| crystal | symmetry | system | method | remark | result |
|---|---|---|---|---|---|
| SnO2 | P42/mnm | Ga migration by the interstitial mechanism, rutile, charge +3 | HSE06 | - | migration barrier (along [0 0 1]) 0.11 eV |
| ordered Hf₀.₅Zr₀.₅O₂ | #7 | Ta interstitial migration, ordered ferroelectric, q=+2, unpaired electrons: 1 | HSE06 | - | migration barrier (along [0 0 1]) 2.54 eV |
| AlN | - | Ge interstitial migration, wurtzite, q=+4 | r2SCAN | In r2SCAN a form with the displaced host atom further from the guest, or the host further rearranged, lies up to 0.5 eV below the lowest compact form; this method missed its lab check | migration barrier (within the (0 0 1) plane) 2.42 eV |
| GaSb | - | Al interstitial migration, zinc-blende, q=+1 | HSE06 | - | migration barrier (in all three dimensions) 1.79 eV |
| ZnSe | F-43m | Mg migration by the vacancy mechanism, zinc-blende, on Zn's site, paired with a vacancy of Zn, charge -2 | HSE06 | - | migration barrier (in all three dimensions) 1.31 eV; top of the highest hop in which the guest moves 0.71 eV |
| Dy₂CuGe₄O₁₂ | #2 | vacancy-mediated Cu self-diffusion, ion charge: 2, path: the easiest | HSE06 on a learned potential's paths | - | migration barrier 1.87 eV |
| TiO₂ | #136 | He interstitial migration, rutile, q=0 | HSE06 | - | migration barrier (along [0 0 1]) 0.07 eV |
| SnO | #129 | H interstitial migration, tetragonal, q=+1 | HSE06 | - | migration barrier (within the (0 0 1) plane) 0.43 eV |
| In₂O₃ | - | Sc–vacancy pair moving on the In sublattice, bixbyite, q=-3 | RPA+ on HSE06's orbitals | this method missed its lab check | migration barrier (in all three dimensions) 2.26 eV |
| HfO₂ | #14 | Ta–vacancy pair moving on the Hf sublattice, monoclinic, q=-3 | HSE06 | - | migration barrier (along [0 0 1]) 3.50 eV; top of the highest hop in which the guest moves 3.50 eV |
| InP | - | Hf interstitial migration, zinc-blende, q=+2 | r2SCAN | - | migration barrier (in all three dimensions) 1.31 eV |
| WS2 | P63/mmc | Co migration by the interstitial mechanism, bulk 2H, charge +1, unpaired electrons: 2 | HSE06 | - | migration barrier (within the (0 0 1) plane) 0.54 eV |
| Si₃N₄ | - | Be interstitial migration, β-phase, q=+2 | r2SCAN | this method missed its lab check | migration barrier (along [0 0 1]) 0.32 eV |
| GaP | - | Ge–vacancy pair moving on the Ga sublattice, zinc-blende, q=-2 | CCSD(T) embedded in RPA+ | this method missed its lab check | migration barrier (in all three dimensions) 2.43 eV |
| YF3 | - | Fe migration by the interstitial mechanism, orthorhombic, charge +3, unpaired electrons: 5 | r2SCAN | this method missed its lab check | migration barrier (along [0 1 0]) 1.73 eV |
| SiC | - | Ta interstitial migration, 4H, q=0, unpaired electrons: 1 | HSE06 | this method missed its lab check | migration barrier (within the (0 0 1) plane) 1.96 eV |